compound  space group  system  theory  remark  result  measured
BaPt5  P6/mmm  -  AM05  doubtful: the average over energy may be far from the value at the Fermi level itself, and can even change the other way  density of electronic states g(E) within roughly 0.4 eV on either side of the Fermi level 0.749 states/eV per atom  -
Co3NiSi8  Pm-3m  Mn substituting for Co, 1 in 6  DFT (PBEsol)  -  lattice parameter along the a axis 5.336 angstrom; average bond length at the dopant site (8 nearest neighbors) 2.312 angstrom; relative change in mean atomic volume 0.798 %  -
Si2CGe  R3m  neutral vacant Ge site, 28-atom supercell  r2SCAN meta-GGA  -  average outward breathing displacement of the defect's nearest neighbours -0.370 angstrom; maximum atomic displacement in the host lattice 0.498 angstrom  -
HfNbTi2O8  Pmmm  neutral vacant O site (next to 2 Nb and 1 Ti), 36-atom supercell  r2SCAN meta-GGA  -  density of electronic states g(E) within roughly 0.4 eV on either side of the Fermi level 0.219 states/eV per atom  -
V2NbN3  P-62m  -  DFT (PBEsol)  -  average volume per atom 9.9 A^3/atom  -
Na2CuTiS4  P-6m2  Cl on the S site (next to 3 Ti), Cl doping level: 25%  r2SCAN meta-GGA  -  density of electronic states g(E) within roughly 0.4 eV on either side of the Fermi level 0.304 states/eV per atom  -
Hf2TiCN2  P-3m1  -  LDA (VWN)  -  density of electronic states g(E) within roughly 0.4 eV on either side of the Fermi level 0.340 states/eV per atom  -
PtNi3  -  (111) film, roughly 8 Å in thickness, outermost Pt sites occupied by Mn  DFT (PBEsol)  -  density of electronic states g(E) within roughly 0.2 eV on either side of the Fermi level 1.330 states/eV per atom; spin polarisation near the Fermi level -71.25 %; largest atomic spin magnetic moment 3.797 μ_B  -
PbSnSTe(11-20) surface  R3m  6.6 Å thin film  PET-OMAD-S (machine-learned potential)  -  γ_surf 0.49 J/m²  -
rock-salt SiC  Fm-3m  B substituting for C, 1 in 27  PET-OMat-S (machine-learned potential)  -  substitution energy 1.08 eV  -
Mg2OsH6(111) surface  Fm-3m  11.5 Å thin film  HSE06@PBE  -  computed E_g 4.56 eV  -
tetradymite-type Sb2SeTe2  R-3m  sheet, 1 monolayer  PBEsol+D3  -  E_vac − E_VBM 4.97 eV  -
CdMgBr2I2  Pmm2  -  PBE+D3(BJ)  -  computed maximum gap around the Fermi energy 2.261 eV; computed energy gap between occupied and unoccupied states 2.261 eV  -
Cs2P3  Fmmm  Sr substituting for Cs (10-fold site), 25% Sr  PBEsol+D3(BJ)  doubtful: the moment doesn't fit the electron count, so bands are partly filled on this k-mesh  net spin magnetisation per cell 0.762 μ_B; largest atomic spin magnetic moment 0.049 μ_B  -
HfPtSSe3  Pm  sheet, 2 ML  HSEsol  -  computed E_g 0.97 eV  -
Bi2O2Se  I4/mmm  (100) surface, 5.8 Å film  DFT (PBEsol)  -  γ_surf 0.85 J/m²  -
aluminum nitride(10-10) surface  -  8.1 Å thin film  PBE0@PBE  -  computed E_g 4.55 eV  bulk AlN (wurtzite, P63mc): band gap = 6.2 eV (300 K, direct)
TaWS2Te2  Cm  sheet, 1 layer  r2SCAN+rVV10  doubtful: it includes the strain energy of another functional's geometry  ΔH_f -0.53 eV per atom  -
Ga5AlN3P3  P3m1  -  DFT (PBE)  -  lattice parameter along the a axis 3.540 angstrom; unit cell dimension c 17.51 angstrom  -
TaWTe4  P-6m2  Sb on the W site, 1-in-4 replacement  DFT-LDA  doubtful: it includes the strain energy of another functional's geometry  substitution energy 2.11 eV  -
tantalum pentoxide(010) surface  Cmmm  19.5 Å thin film  r2SCAN meta-GGA  -  E_vac − E_VBM 5.87 eV  -
Sr2LaFeO6  R-3  -  DFT-LDA  -  largest atomic spin magnetic moment 2.404 μ_B  -
GeSb2Se4  R3m  sheet, 1 monolayer  DFT-LDA  doubtful  E_vac − E_VBM 5.76 eV  -
ordered Sb2Se0.5Te2.5  P2/m  -  PBE+D3(BJ)  -  ΔH_f -0.15 eV per atom  -